Relaxed structures from a DFT study of interstitial H in amorphous In-Ge oxide (In:Ge = 5:1)

They can include metastable forms and reference structures, such as a clean host or a free molecule. Learned potentials proposed many of the starting structures, and made any amorphous part.

A periodic cell (Ge10HIn50O95, charge +1), relaxed in r2SCAN:
156
Lattice="12.8137 0 0 0 12.8137 0 0 0 12.8137" pbc="T T T"
In 9.055 11.055 0.027
H 2.973 3.373 0.104
O 12.427 5.424 0.052
O 9.628 8.885 0.347
In 3.161 10.901 0.534
O 4.414 3.222 0.622
O 4.807 6.515 0.705
O 6.323 8.655 0.744
In 11.152 0.72 0.768
O 1.935 6.845 0.79
O 8.244 6.351 0.889
O 12.181 2.655 1.095
In 12.52 10.618 1.095
O 0.205 12.702 1.153
In 1.211 4.887 1.293
O 12.753 8.59 1.299
In 4.493 1.223 1.398
O 10.607 11.418 1.474
In 8.022 2.253 1.806
In 8.225 8.378 1.814
O 4.408 11.894 1.788
O 2.436 1.291 1.85
O 9.396 3.972 1.907
O 6.731 4.202 1.877
O 8.186 10.553 1.942
Ge 5.166 7.854 1.96
O 3.842 9.041 2.071
O 1.739 10.587 2.132
In 6.44 11.554 2.066
In 4.707 4.629 2.177
Ge 8.164 5.177 2.225
O 6.415 0.854 2.329
O 9.889 1.331 2.41
In 1.788 8.3 2.384
O 2.684 4.392 2.666
In 11.208 3.189 2.814
O 12.772 4.665 3.029
O 6.589 7.646 3.032
In 1.171 12.64 3.036
O 4.217 6.625 3.107
O 4.628 2.477 3.357
In 9.702 10.933 3.376
In 2.443 2.585 3.591
O 12.259 11.525 3.636
O 9.189 8.754 3.666
In 3.771 10.675 3.731
O 8.337 5.835 3.801
O 5.859 10.453 3.794
O 0.527 1.697 3.954
O 7.586 2.418 3.983
O 0.786 7.281 4.029
Ge 5.978 1.705 4.224
Ge 12.797 5.726 4.431
O 8.479 12.268 4.447
O 2.766 12.381 4.375
O 11.114 6.205 4.552
O 10.41 3.114 4.723
O 5.486 4.908 4.707
In 9.249 1.366 4.774
Ge 4.543 6.417 4.812
O 2.788 9.09 4.752
In 7.407 8.032 4.909
O 5.456 0.186 4.958
In 10.486 8.144 5.212
In 9.525 4.979 5.306
O 10.548 10.336 5.297
Ge 11.972 11.349 5.338
In 6.75 11.377 5.489
O 2.632 2.532 5.7
O 3.091 6.24 5.711
O 5.431 7.673 5.656
In 1.033 8.479 5.806
O 0.575 4.88 5.851
O 11.603 0.14 6.012
In 0.562 1.66 6.024
O 5.901 2.387 5.999
O 8.881 7.057 6.069
Ge 6.123 4.114 6.181
O 7.648 9.635 6.218
O 0.51 10.595 6.153
In 3.648 0.148 6.259
O 4.506 10.888 6.495
In 2.839 4.394 6.563
O 7.762 4.554 6.578
O 11.985 8.101 6.577
In 3.904 8.845 6.593
O 8.864 1.519 6.88
O 1.742 0.311 7.096
O 10.371 4.836 7.295
O 4.946 4.59 7.4
O 12.383 2.491 7.609
O 2.111 8.219 7.559
O 7.049 11.918 7.563
In 10.488 0.515 7.821
In 12.444 4.599 7.88
In 0.877 11.488 8.02
In 6.661 1.1 8.061
In 9.067 3.362 8.108
In 8.696 6.579 8.075
In 8.506 10.161 8.078
O 4.608 0.371 8.238
O 1.927 4.66 8.342
In 5.288 11.03 8.514
O 6.571 6.749 8.633
O 9.607 8.377 8.582
O 4.538 8.955 8.569
O 9.962 11.487 8.561
In 11.675 8.213 8.695
O 12.62 6.427 8.79
O 7.115 2.909 8.863
In 1.836 6.757 9.047
O 12.261 12.728 9.034
O 12.612 10.004 9.17
O 10.131 1.955 9.337
In 6.035 4.715 9.291
O 6.914 9.619 9.338
O 8.616 5.026 9.38
Ge 5.889 8.192 9.383
O 2.437 11.24 9.359
In 0.065 1.806 9.601
O 0.131 3.849 10.115
In 3.39 0.151 10.189
O 7.346 0.47 10.211
O 2.114 1.765 10.199
O 4.619 3.501 10.263
In 2.504 3.853 10.311
In 11.195 11.339 10.318
O 3.028 5.88 10.535
O 5.065 11.626 10.532
In 1.425 9.997 10.714
O 1.268 7.898 10.813
O 5.234 7.695 10.919
O 9.477 10.137 10.917
In 8.981 1.635 11.046
O 11.18 7.745 10.982
O 8.388 7.277 11.145
O 6.722 4.97 11.44
In 8.83 5.188 11.431
Ge 9.664 8.459 11.448
Ge 6.251 12.608 11.403
O 12.382 1.49 11.651
O 9.907 3.524 11.711
O 12.559 10.683 11.806
In 5.805 3.068 11.914
O 10.007 12.78 11.913
O 5.084 0.979 12.046
In 11.947 3.621 11.962
In 3.275 7.345 11.976
O 2.977 9.42 12.038
O 2.518 12.451 12.094
In 6.55 6.928 12.318
In 12.762 7.401 12.386
O 7.606 2.167 12.561
O 2.009 3.452 12.57
In 1.36 1.261 12.748
O 7.045 11.779 12.715

A periodic cell (Ge10HIn50O95, charge +1), relaxed in HSE06:
156
Lattice="12.8137 0 0 0 12.8137 0 0 0 12.8137" pbc="T T T"
O 12.444 5.393 0.036
In 9.061 11.067 0.041
H 2.961 3.344 0.106
O 9.589 8.9 0.365
In 3.144 10.917 0.504
O 4.415 3.209 0.631
O 4.788 6.52 0.701
In 11.132 0.718 0.833
O 1.919 6.838 0.778
O 6.293 8.643 0.76
O 8.185 6.399 0.939
O 12.111 2.651 1.084
In 12.509 10.627 1.081
O 12.72 8.593 1.244
O 0.191 12.71 1.18
In 1.215 4.881 1.279
In 4.487 1.209 1.403
O 10.607 11.412 1.511
In 7.974 2.266 1.798
In 8.188 8.405 1.832
O 4.409 11.86 1.756
O 2.445 1.274 1.865
O 9.337 4.002 1.851
O 6.7 4.216 1.894
O 8.175 10.575 1.943
Ge 5.154 7.834 1.971
O 3.815 8.997 2.118
O 1.717 10.558 2.068
In 6.435 11.571 2.059
In 4.682 4.616 2.168
Ge 8.121 5.199 2.233
O 6.394 0.852 2.309
In 1.733 8.308 2.321
O 9.84 1.367 2.411
O 2.668 4.367 2.642
In 11.131 3.294 2.744
O 12.754 4.697 3.005
In 1.215 12.613 3.045
O 4.267 6.575 3.112
O 6.567 7.703 3.064
O 4.614 2.468 3.373
In 9.678 10.924 3.39
In 2.445 2.587 3.606
O 12.338 11.502 3.648
O 9.167 8.768 3.677
In 3.806 10.598 3.721
O 8.326 5.83 3.806
O 5.885 10.5 3.806
O 0.604 1.633 3.992
O 7.554 2.406 3.967
O 0.788 7.312 4.006
Ge 5.952 1.729 4.265
Ge 12.786 5.76 4.406
O 2.813 12.291 4.36
O 11.105 6.236 4.517
O 8.511 12.282 4.462
O 10.383 3.169 4.649
In 9.247 1.405 4.723
O 5.511 4.906 4.739
Ge 4.578 6.407 4.819
O 2.823 9.093 4.828
In 7.406 8.067 4.927
O 5.472 0.202 4.995
In 10.49 8.154 5.199
In 9.531 5.005 5.301
O 10.588 10.33 5.254
Ge 12.017 11.331 5.333
In 6.787 11.413 5.496
O 2.608 2.594 5.705
O 3.118 6.228 5.692
O 5.444 7.667 5.67
O 0.557 4.956 5.839
In 1.06 8.455 5.819
In 0.617 1.633 6.047
O 5.905 2.407 6.008
O 11.681 0.092 6.06
O 8.883 7.079 6.061
Ge 6.138 4.123 6.207
O 7.668 9.67 6.226
O 0.514 10.554 6.185
In 3.668 0.022 6.256
O 4.555 10.854 6.535
In 2.857 4.418 6.577
O 7.777 4.57 6.57
O 11.992 8.098 6.554
In 3.92 8.823 6.631
O 8.969 1.544 6.813
O 1.783 0.256 7.074
O 10.375 4.82 7.281
O 4.964 4.607 7.417
O 12.443 2.501 7.607
O 2.13 8.164 7.568
O 7.06 11.947 7.578
In 10.493 0.501 7.81
In 12.45 4.603 7.847
In 8.678 6.574 8.049
In 0.847 11.488 8.024
In 6.595 1.087 8.124
In 9.066 3.341 8.067
In 8.519 10.152 8.086
O 4.592 0.329 8.246
O 1.932 4.679 8.339
In 5.332 11.018 8.533
O 6.575 6.76 8.65
O 9.603 8.358 8.564
O 4.556 8.963 8.594
O 9.953 11.488 8.574
In 11.664 8.201 8.662
O 7.1 2.91 8.779
O 12.595 6.419 8.786
O 12.255 12.735 9.04
In 1.806 6.74 9.065
O 12.582 9.986 9.167
O 10.079 1.933 9.318
In 6.062 4.712 9.291
O 8.569 5.014 9.331
O 6.928 9.614 9.341
Ge 5.897 8.192 9.404
O 2.372 11.231 9.387
In 0.11 1.806 9.59
O 2.163 1.78 10.091
O 0.154 3.841 10.108
In 3.359 0.124 10.168
O 7.322 0.511 10.236
O 4.643 3.535 10.279
In 2.52 3.849 10.295
In 11.2 11.324 10.306
O 5.064 11.65 10.532
O 2.986 5.877 10.561
In 1.389 9.969 10.715
O 1.246 7.889 10.816
O 5.245 7.691 10.934
O 9.5 10.136 10.945
O 11.168 7.745 11.005
In 8.994 1.637 11.059
O 8.405 7.264 11.177
O 6.738 4.974 11.445
In 8.826 5.181 11.365
Ge 6.243 12.621 11.421
Ge 9.665 8.459 11.482
O 12.433 1.505 11.636
O 9.924 3.549 11.655
O 12.561 10.719 11.799
In 5.8 3.078 11.93
In 11.956 3.604 11.932
In 3.273 7.343 11.979
O 2.946 9.411 12.047
O 10.003 12.811 11.972
O 5.104 0.988 12.081
O 2.532 12.494 12.098
In 6.549 6.92 12.338
In 12.748 7.366 12.371
O 7.616 2.211 12.55
O 2.009 3.418 12.573
O 7.054 11.776 12.703
In 1.344 1.249 12.788

A periodic cell (Ge10In50O95), relaxed in r2SCAN:
155
Lattice="12.8137 0 0 0 12.8137 0 0 0 12.8137" pbc="T T T"
In 9.056 11.049 0.031
O 12.33 5.481 0.135
O 9.638 8.889 0.343
In 3.14 10.959 0.5
O 4.47 3.208 0.632
O 4.819 6.515 0.702
O 6.337 8.643 0.737
In 11.15 0.718 0.769
O 1.941 6.846 0.779
O 8.26 6.357 0.914
O 12.126 2.609 1.12
In 12.536 10.637 1.116
O 0.22 12.708 1.147
In 1.241 4.852 1.226
O 12.774 8.613 1.322
In 4.476 1.256 1.391
O 10.608 11.415 1.488
In 8.017 2.265 1.822
In 8.231 8.382 1.809
O 4.405 11.919 1.76
O 2.424 1.329 1.873
O 6.744 4.219 1.908
O 8.174 10.555 1.943
O 9.399 3.974 1.954
Ge 5.18 7.849 1.961
In 4.698 4.63 2.125
O 3.85 9.025 2.057
O 1.784 10.601 2.138
In 6.433 11.575 2.061
O 6.406 0.867 2.342
Ge 8.174 5.188 2.253
O 9.862 1.307 2.443
In 1.806 8.283 2.387
O 2.689 4.426 2.658
In 11.217 3.184 2.838
O 0.002 4.628 3.031
O 6.601 7.663 3.035
In 1.19 12.675 3.027
O 4.242 6.616 3.11
O 4.615 2.481 3.385
In 9.689 10.93 3.379
In 2.435 2.635 3.602
O 12.316 11.508 3.622
O 9.198 8.744 3.66
In 3.74 10.669 3.684
O 8.345 5.854 3.83
O 5.829 10.47 3.776
O 0.529 1.713 3.962
O 7.578 2.423 4.001
O 0.799 7.262 4.034
Ge 5.968 1.711 4.234
Ge 0.012 5.693 4.429
O 2.772 12.376 4.376
O 11.138 6.177 4.543
O 8.464 12.247 4.46
O 10.411 3.105 4.742
O 5.52 4.902 4.724
O 2.794 9.079 4.747
In 9.242 1.352 4.757
Ge 4.554 6.39 4.814
In 7.428 7.988 4.917
O 5.463 0.189 4.977
In 10.512 8.125 5.18
In 9.541 4.971 5.318
O 10.578 10.321 5.261
Ge 12.005 11.331 5.318
In 6.727 11.354 5.487
O 2.63 2.542 5.713
O 3.098 6.205 5.706
O 5.439 7.654 5.656
In 1.047 8.455 5.812
O 0.581 4.868 5.874
O 11.618 0.115 5.993
In 0.568 1.661 6.026
O 5.903 2.383 6.02
O 8.916 7.054 6.083
Ge 6.133 4.108 6.202
O 7.646 9.616 6.209
O 0.527 10.578 6.16
In 3.657 0.142 6.253
O 4.516 10.88 6.505
In 2.843 4.385 6.622
O 7.774 4.553 6.589
O 11.986 8.113 6.567
In 3.92 8.838 6.585
O 8.867 1.504 6.869
O 1.751 0.301 7.082
O 10.367 4.84 7.312
O 4.958 4.597 7.419
O 12.337 2.454 7.582
O 2.136 8.197 7.557
O 7.049 11.899 7.563
In 10.505 0.508 7.799
In 12.432 4.577 7.924
In 0.883 11.494 8.022
In 6.674 1.087 8.055
In 9.071 3.345 8.11
In 8.727 6.556 8.087
In 8.508 10.155 8.069
O 4.614 0.367 8.238
O 1.937 4.64 8.406
In 5.284 11.028 8.525
O 9.976 11.474 8.544
O 6.596 6.746 8.641
O 9.608 8.37 8.595
O 4.553 8.944 8.566
In 11.679 8.224 8.688
O 7.112 2.903 8.845
O 12.638 6.452 8.755
O 12.262 12.722 9.03
In 1.846 6.739 9.063
O 12.618 10.008 9.169
O 10.114 1.927 9.327
In 6.055 4.711 9.308
O 6.924 9.619 9.343
O 8.617 5.004 9.394
Ge 5.906 8.188 9.384
O 2.436 11.252 9.374
In 0.032 1.814 9.606
O 12.769 3.862 10.006
O 2.104 1.795 10.129
In 3.387 0.184 10.191
O 7.368 0.47 10.211
O 4.635 3.508 10.278
In 11.195 11.35 10.326
In 2.521 3.853 10.439
O 5.063 11.63 10.533
O 3.052 5.891 10.558
In 1.413 9.989 10.709
O 1.276 7.892 10.829
O 5.256 7.698 10.925
O 9.475 10.137 10.914
O 11.205 7.776 10.974
In 9.017 1.642 11.067
O 8.422 7.253 11.158
In 8.876 5.16 11.447
Ge 9.678 8.46 11.443
Ge 6.261 12.611 11.394
O 6.759 4.961 11.454
O 12.347 1.462 11.643
O 9.97 3.511 11.734
O 12.556 10.673 11.816
In 5.819 3.064 11.927
O 10.006 12.758 11.917
O 5.098 0.98 12.025
In 12.054 3.641 11.981
In 3.287 7.369 11.984
O 2.985 9.451 12.028
O 2.516 12.538 12.101
In 6.573 6.911 12.319
O 1.576 3.497 12.416
In 12.759 7.409 12.412
O 7.633 2.167 12.572
O 7.046 11.777 12.712
In 1.349 1.36 12.765

A periodic cell (Ge10In50O95), relaxed in HSE06:
155
Lattice="12.8137 0 0 0 12.8137 0 0 0 12.8137" pbc="T T T"
In 9.062 11.062 0.045
O 12.34 5.453 0.111
O 9.597 8.904 0.361
In 3.116 10.985 0.467
O 4.485 3.192 0.64
O 4.801 6.518 0.701
In 11.141 0.723 0.814
O 1.923 6.836 0.765
O 6.304 8.629 0.758
O 8.199 6.404 0.964
O 12.089 2.621 1.107
In 12.528 10.65 1.101
In 1.236 4.838 1.203
O 0.211 12.722 1.165
O 12.74 8.618 1.266
In 4.475 1.242 1.398
O 10.61 11.413 1.519
O 4.404 11.883 1.729
In 7.974 2.277 1.814
In 8.195 8.41 1.831
O 2.437 1.316 1.877
O 9.343 4.007 1.897
O 6.715 4.23 1.929
O 8.166 10.577 1.945
Ge 5.168 7.827 1.979
In 4.673 4.624 2.105
O 3.82 8.972 2.114
O 1.762 10.571 2.074
In 6.425 11.587 2.051
O 6.389 0.861 2.32
Ge 8.131 5.209 2.262
In 1.747 8.288 2.323
O 9.827 1.348 2.422
O 2.672 4.395 2.62
In 11.15 3.294 2.761
O 12.798 4.664 3.014
In 1.233 12.655 3.029
O 4.298 6.559 3.12
O 6.58 7.721 3.071
O 4.603 2.467 3.401
In 9.671 10.922 3.388
In 2.441 2.638 3.613
O 12.394 11.492 3.631
O 9.177 8.758 3.673
In 3.77 10.595 3.675
O 8.336 5.852 3.835
O 5.852 10.516 3.788
O 0.607 1.656 3.994
O 7.551 2.406 3.985
O 0.802 7.294 4.015
Ge 5.946 1.731 4.276
Ge 0.002 5.728 4.412
O 2.816 12.292 4.357
O 11.129 6.21 4.514
O 8.503 12.264 4.472
In 9.246 1.392 4.71
O 10.385 3.16 4.66
O 5.548 4.893 4.763
Ge 4.59 6.372 4.828
O 2.828 9.086 4.827
In 7.426 8.021 4.937
O 5.478 0.201 5.011
In 10.515 8.136 5.172
O 10.622 10.316 5.215
In 9.547 4.996 5.313
Ge 12.052 11.315 5.311
In 6.768 11.389 5.49
O 2.604 2.609 5.716
O 3.125 6.187 5.691
O 5.452 7.642 5.675
In 1.073 8.433 5.829
O 0.561 4.948 5.873
O 11.694 0.068 6.038
In 0.624 1.637 6.044
O 5.912 2.397 6.032
O 8.917 7.075 6.077
In 3.674 0.013 6.248
Ge 6.148 4.111 6.235
O 7.666 9.651 6.217
O 0.534 10.541 6.188
O 11.994 8.115 6.548
O 4.563 10.847 6.544
In 2.85 4.408 6.645
O 7.789 4.565 6.585
In 3.937 8.815 6.621
O 8.976 1.532 6.802
O 1.792 0.251 7.061
O 10.364 4.83 7.303
O 4.976 4.607 7.443
O 12.392 2.458 7.574
O 2.158 8.138 7.568
O 7.059 11.93 7.575
In 10.513 0.496 7.787
In 12.426 4.576 7.911
In 0.852 11.495 8.022
In 6.605 1.074 8.119
In 9.069 3.323 8.071
In 8.715 6.548 8.063
In 8.522 10.146 8.078
O 4.594 0.328 8.247
O 1.943 4.649 8.42
In 5.328 11.015 8.542
O 9.605 8.351 8.576
O 4.572 8.95 8.591
O 9.966 11.477 8.557
O 6.602 6.756 8.661
In 11.669 8.215 8.659
O 7.099 2.902 8.767
O 12.617 6.448 8.754
O 12.256 12.729 9.035
In 1.818 6.72 9.083
O 12.589 9.995 9.166
O 10.06 1.903 9.308
In 6.087 4.707 9.311
O 6.937 9.614 9.344
O 8.572 4.99 9.352
Ge 5.914 8.187 9.406
O 2.371 11.245 9.398
In 0.068 1.816 9.595
O 12.737 3.852 9.981
O 2.139 1.812 10.051
In 3.351 0.157 10.166
O 7.338 0.504 10.235
O 4.668 3.533 10.296
In 11.197 11.34 10.316
In 2.557 3.845 10.438
O 5.057 11.65 10.531
O 3.015 5.891 10.587
In 1.378 9.965 10.709
O 1.257 7.886 10.831
O 5.268 7.696 10.942
O 9.495 10.136 10.94
O 11.192 7.779 10.996
In 9.027 1.639 11.075
O 8.438 7.239 11.191
In 8.87 5.151 11.386
Ge 6.249 12.616 11.411
O 6.773 4.965 11.463
Ge 9.677 8.461 11.476
O 12.379 1.475 11.629
O 9.973 3.529 11.691
O 12.556 10.707 11.808
In 5.824 3.063 11.941
In 12.053 3.627 11.949
In 3.282 7.371 11.989
O 2.951 9.444 12.041
O 10.005 12.781 11.963
O 5.114 0.982 12.061
O 2.521 12.579 12.095
In 6.571 6.905 12.34
O 1.587 3.48 12.401
In 12.745 7.378 12.394
O 7.643 2.197 12.562
O 7.053 11.766 12.697
In 1.337 1.362 12.79

A periodic cell (Ge10HIn50O95, charge +1), relaxed in r2SCAN:
156
Lattice="12.8137 0 0 0 12.8137 0 0 0 12.8137" pbc="T T T"
In 9.064 11.041 0.029
O 12.403 5.423 0.077
H 3.442 3.362 0.236
O 9.635 8.871 0.351
In 3.132 10.933 0.508
O 4.39 3.274 0.617
O 4.827 6.504 0.742
In 11.176 0.705 0.759
O 1.948 6.823 0.769
O 6.337 8.653 0.761
O 8.247 6.334 0.896
O 12.186 2.63 1.094
In 12.54 10.616 1.092
O 0.239 12.703 1.142
In 1.254 4.834 1.233
O 12.768 8.585 1.289
In 4.497 1.18 1.434
O 10.623 11.407 1.468
In 8.049 2.209 1.816
In 8.236 8.357 1.823
O 4.412 11.859 1.786
O 2.459 1.308 1.874
O 9.396 3.937 1.903
O 6.715 4.178 1.851
O 8.199 10.541 1.943
Ge 5.172 7.86 1.973
O 3.84 9.037 2.063
O 1.749 10.583 2.13
In 6.445 11.522 2.069
Ge 8.165 5.141 2.212
O 6.423 0.83 2.333
In 4.735 4.669 2.271
O 9.911 1.298 2.419
In 1.797 8.27 2.362
O 2.712 4.401 2.668
In 11.231 3.179 2.813
O 0.001 4.64 3.01
O 6.589 7.635 3.05
In 1.181 12.643 3.035
O 4.194 6.662 3.142
O 4.653 2.484 3.334
In 9.711 10.934 3.373
In 2.444 2.604 3.6
O 12.272 11.524 3.628
O 9.186 8.747 3.669
In 3.763 10.652 3.712
O 8.328 5.795 3.789
O 5.859 10.445 3.809
O 0.533 1.698 3.952
O 7.602 2.408 3.978
O 0.803 7.269 4.021
Ge 5.99 1.711 4.23
Ge 0.003 5.705 4.409
O 2.779 12.368 4.368
O 11.129 6.185 4.521
O 8.483 12.258 4.454
O 10.423 3.105 4.715
O 5.457 4.931 4.707
In 9.269 1.353 4.773
Ge 4.518 6.451 4.846
O 2.811 9.084 4.78
In 7.4 8.056 4.92
O 5.462 0.196 4.964
In 10.502 8.124 5.188
In 9.533 4.97 5.291
O 10.561 10.319 5.279
Ge 11.982 11.336 5.328
In 6.746 11.385 5.503
O 2.641 2.526 5.701
O 3.073 6.247 5.746
O 5.431 7.683 5.694
O 0.58 4.865 5.844
In 1.05 8.453 5.808
O 11.601 0.126 6.001
In 0.56 1.653 6.021
O 5.895 2.409 5.984
O 8.883 7.057 6.047
O 0.515 10.579 6.147
Ge 6.117 4.133 6.178
O 7.639 9.645 6.239
In 3.649 0.143 6.255
O 4.525 10.903 6.521
In 2.827 4.386 6.581
O 7.755 4.577 6.569
O 11.991 8.088 6.561
In 3.907 8.874 6.628
O 8.865 1.523 6.873
O 1.74 0.296 7.082
O 10.369 4.832 7.278
O 4.939 4.602 7.398
O 12.361 2.476 7.591
O 2.112 8.236 7.579
O 7.054 11.931 7.583
In 10.49 0.515 7.812
In 12.437 4.587 7.89
In 0.868 11.479 8.012
In 6.655 1.109 8.079
In 9.062 3.364 8.099
In 8.682 6.573 8.051
In 8.508 10.161 8.093
O 4.603 0.38 8.238
O 1.925 4.647 8.365
In 5.3 11.046 8.542
O 9.598 8.367 8.572
O 4.537 8.974 8.607
O 9.957 11.493 8.569
O 6.563 6.757 8.652
In 11.667 8.203 8.677
O 7.098 2.933 8.841
O 12.628 6.43 8.77
In 1.845 6.74 9.041
O 12.259 12.721 9.024
O 12.6 9.992 9.162
O 10.121 1.952 9.326
In 6.003 4.724 9.298
O 8.627 5.031 9.367
Ge 5.892 8.202 9.409
O 6.916 9.633 9.363
O 2.421 11.233 9.362
In 0.051 1.806 9.591
O 2.106 1.783 10.122
O 0.076 3.854 10.074
In 3.353 0.161 10.159
O 7.327 0.517 10.239
O 4.623 3.491 10.301
In 11.199 11.34 10.32
In 2.488 3.856 10.38
O 3.073 5.885 10.517
O 5.051 11.68 10.553
In 1.409 9.962 10.691
O 1.274 7.869 10.816
O 9.486 10.127 10.918
O 5.247 7.708 10.951
O 11.183 7.735 10.976
In 9.014 1.637 11.056
O 8.39 7.272 11.154
O 6.74 4.965 11.439
In 8.855 5.189 11.412
Ge 6.252 12.631 11.436
Ge 9.671 8.45 11.452
O 12.375 1.482 11.64
O 9.93 3.527 11.705
O 12.57 10.681 11.801
In 5.859 3.062 11.904
O 10.012 12.766 11.911
In 11.981 3.621 11.961
In 3.28 7.35 11.969
O 2.965 9.431 12.03
O 5.129 1.012 12.141
O 2.557 12.537 12.11
In 6.56 6.914 12.339
In 12.758 7.381 12.388
O 1.957 3.447 12.527
O 7.641 2.171 12.575
O 7.053 11.767 12.72
In 1.369 1.339 12.761

A periodic cell (Ge10HIn50O95, charge +1), relaxed in HSE06:
156
Lattice="12.8137 0 0 0 12.8137 0 0 0 12.8137" pbc="T T T"
In 9.072 11.054 0.043
O 12.419 5.397 0.06
H 3.441 3.344 0.245
O 9.596 8.886 0.368
In 3.12 10.943 0.481
O 4.383 3.263 0.622
O 4.809 6.509 0.739
In 11.163 0.709 0.811
O 1.933 6.82 0.764
O 6.307 8.641 0.776
O 8.188 6.381 0.945
O 12.122 2.636 1.082
In 12.531 10.63 1.08
In 1.259 4.828 1.217
O 12.735 8.592 1.24
O 0.23 12.718 1.161
In 4.492 1.16 1.443
O 10.624 11.406 1.502
In 8.004 2.22 1.804
O 9.334 3.967 1.843
In 8.201 8.383 1.84
O 4.415 11.824 1.758
O 2.471 1.294 1.883
O 6.681 4.192 1.863
O 8.191 10.561 1.944
Ge 5.161 7.841 1.984
O 3.816 8.995 2.113
O 1.729 10.556 2.065
In 6.441 11.536 2.064
Ge 8.119 5.162 2.219
O 6.407 0.825 2.311
In 4.709 4.657 2.266
In 1.743 8.283 2.308
O 9.865 1.336 2.41
O 2.697 4.376 2.646
In 11.153 3.294 2.736
O 12.796 4.675 2.988
In 1.228 12.621 3.037
O 4.242 6.615 3.148
O 6.57 7.692 3.08
O 4.641 2.472 3.346
In 9.691 10.924 3.383
In 2.449 2.604 3.614
O 12.355 11.504 3.635
O 9.165 8.76 3.68
In 3.801 10.582 3.711
O 8.317 5.786 3.793
O 5.887 10.491 3.825
O 0.613 1.635 3.99
O 7.571 2.396 3.958
O 0.804 7.299 4.002
Ge 5.966 1.734 4.269
Ge 12.806 5.738 4.389
O 2.826 12.287 4.352
O 11.12 6.216 4.493
O 8.519 12.274 4.465
O 10.397 3.163 4.635
In 9.272 1.394 4.714
O 5.482 4.929 4.735
O 2.842 9.086 4.848
Ge 4.555 6.442 4.854
In 7.399 8.095 4.937
O 5.479 0.209 4.998
In 10.504 8.134 5.178
O 10.607 10.314 5.23
In 9.539 4.996 5.287
Ge 12.033 11.318 5.318
In 6.79 11.425 5.511
O 2.619 2.59 5.707
O 3.104 6.239 5.733
O 5.445 7.681 5.706
O 0.563 4.941 5.836
In 1.073 8.43 5.822
O 11.686 0.075 6.049
In 0.618 1.627 6.043
O 5.896 2.43 5.989
O 8.882 7.079 6.04
Ge 6.131 4.141 6.2
O 7.667 9.684 6.245
O 0.524 10.539 6.175
In 3.668 0.02 6.252
O 11.996 8.088 6.541
In 2.841 4.413 6.598
O 7.769 4.588 6.558
O 4.566 10.867 6.559
In 3.918 8.847 6.663
O 8.986 1.549 6.797
O 1.782 0.244 7.065
O 10.37 4.818 7.27
O 4.96 4.618 7.415
O 12.423 2.483 7.59
O 2.127 8.179 7.589
O 7.057 11.96 7.6
In 10.498 0.498 7.798
In 12.443 4.588 7.866
In 8.668 6.565 8.026
In 0.839 11.478 8.014
In 9.06 3.338 8.054
In 8.52 10.149 8.106
In 6.579 1.089 8.161
O 4.579 0.335 8.252
O 1.931 4.664 8.366
In 11.657 8.193 8.647
O 9.596 8.346 8.557
O 4.553 8.978 8.629
In 5.334 11.029 8.559
O 9.946 11.494 8.581
O 6.568 6.767 8.665
O 7.085 2.926 8.756
O 12.603 6.422 8.769
O 12.253 12.727 9.031
In 1.813 6.724 9.065
O 12.572 9.978 9.16
O 10.067 1.926 9.306
In 6.04 4.717 9.294
O 8.567 5.012 9.318
Ge 5.898 8.198 9.427
O 6.926 9.625 9.364
O 2.359 11.223 9.387
In 0.09 1.806 9.583
In 3.32 0.129 10.144
O 2.145 1.791 10.051
O 0.091 3.846 10.063
O 7.3 0.554 10.267
O 4.648 3.522 10.311
In 11.201 11.327 10.308
In 2.501 3.848 10.376
O 3.022 5.881 10.553
O 5.051 11.699 10.553
In 1.375 9.94 10.697
O 1.25 7.867 10.822
O 9.505 10.125 10.945
O 5.255 7.697 10.961
O 11.17 7.735 11
In 9.024 1.64 11.066
O 8.406 7.257 11.183
In 8.848 5.18 11.345
O 6.752 4.968 11.445
Ge 9.671 8.449 11.484
Ge 6.24 12.64 11.456
O 12.415 1.496 11.628
O 9.944 3.551 11.649
O 12.568 10.714 11.794
In 5.851 3.072 11.919
In 11.989 3.608 11.933
In 3.275 7.348 11.977
O 2.941 9.422 12.037
O 10.007 12.795 11.963
O 2.565 12.562 12.111
O 5.146 1.019 12.174
In 6.557 6.906 12.356
In 12.744 7.353 12.377
O 1.957 3.422 12.528
O 7.646 2.213 12.562
O 7.061 11.764 12.709
In 1.362 1.331 12.784
